Calculated properties

According to PBEsol, TiTaC₂ [R3̄m] has a density of states within about 0.2 eV of the Fermi level of 0.297 states/eV per atom, a mean Fermi velocity of 6.729 10⁵ m/s, a Drude plasma energy (mean over directions) of 6.181 eV, a Drude plasma energy (in the basal plane) of 6.129 eV, a Drude plasma energy (along c) of 6.284 eV and a resistivity times mean free path, ρλ (mean over directions) of 9.378 10⁻¹⁶ Ω m². According to PBE, rammelsbergite (NiAs₂) ((001) plane strained biaxially by +2.4%, remaining dimensions unchanged) has a density of states within about 0.2 eV of the Fermi level of 0.441 states/eV per atom, an energy relative to the unstrained cell of 15.22 meV/atom and a mean in-plane stress, positive in tension of 5.731 GPa. According to PBE, CoPdSi₂ [P2₁/m] (+1.2% [100]/[010] shear strain) has a density of states within about 0.2 eV of the Fermi level of 0.329 states/eV per atom, an energy relative to the unstrained cell of 0.612 meV/atom and a shear stress of 1.219 GPa. At the PBEsol level, CaHfRu₄Ge₄ [C2/m] (+3.6% [001]/[010] shear strain) shows a density of states within about 0.2 eV of the Fermi level of 0.545 states/eV per atom. At the LDA level, RuPtNi6Si8 [Pm] (remark: doubtful: it includes the strain energy of another functional's geometry) shows a formation energy of -0.6 eV per atom. At the r2SCAN level, Ta₂Nb₂CN₃ [I4/mmm] (+1.5% (001) biaxial strain) shows a lattice constant a of 4.488 Å, a lattice constant c of 8.812 Å, a density of 11.26 g/cm³, a mean distance to the nearest neighbour of 2.186 Å, a shortest distance from Nb to its first shell of neighbours of 2.145 Å and a longest distance from Nb to its first shell of neighbours of 2.261 Å. At the LDA level, ordered Sn₀.₅Ge₀.₅Se [Pmn2₁] shows a hole mass (harmonic mean over directions) of 0.190 m_e. According to BLYP, Sr₂HfSiO₆ [P4/mmm] (under 5 GPa pressure) has a volume of 12 Å³ per atom. At the PBE level, RuNiCo [Imm2] shows a density of states within about 0.2 eV of the Fermi level of 1.339 states/eV per atom and a mean Fermi velocity of 2.370 10⁵ m/s. At the PET-OMAD-S (machine-learned potential) level, β-CoGa (under uniaxial strain of -3.6% in the [110] direction) (remark: without LO-TO splitting) shows a highest zone-center phonon frequency of 252 cm⁻¹. According to PBEsol, TbAg₂Ga [Fm3̄m] (under uniaxial strain of -2.4% in the [001] direction) has a theoretical band gap of 0.0 eV. At the r2SCAN level, a 2D sheet of MoS₂ shows an ionization potential of 6.1 eV.